Simulation summary

When ZrFeSi2 [Pbam] is calculated with r2SCAN, the rigidity modulus is 102 GPa and the Young's modulus is 247 GPa.
When Bi2CdO6 [P-31m] is calculated with r2SCAN, the rigidity modulus is 40 GPa and the Young's modulus is 106 GPa.
When PbSn4O10 [P4_2/mnm] is calculated with r2SCAN+rVV10, the rigidity modulus is 87 GPa and the Young's modulus is 228 GPa.
When ScTiPd2 [Fm-3m] is calculated with r2SCAN, the rigidity modulus is 27 GPa and the Young's modulus is 75 GPa.
When Ni3IrN [Pm-3m] is calculated with r2SCAN, the rigidity modulus is 107 GPa and the Young's modulus is 283 GPa.
We ran r2SCAN on SrPd5Si [P4/mmm] and found that its rigidity modulus is 41 GPa and its Young's modulus is 109 GPa.
We ran r2SCAN on Ru4B3 [P6_3mc] and found that its rigidity modulus is 177 GPa and its Young's modulus is 447 GPa.
We ran r2SCAN+rVV10 on Li2Ca2MgSn2Te6 [R3m] and found that its rigidity modulus is 17 GPa and its Young's modulus is 44 GPa.